First-principles data

TASK gives an O vacancy near the interface of SiO2 on the polar faces of Al0.25Ga0.75N (SiO2/Al0.25Ga0.75N interface #2 (N-polar, (000-1)), 1.4 Å on the amorphous SiO2 side, bonded to 2 Si) (remark: one site in one model; shallow levels aren't counted) a q(EF = E_VBM), Al0.25Ga0.75N of 2 e and a charge state with the lowest formation energy for EF at the CBM of Al0.25Ga0.75N of 0.00 e.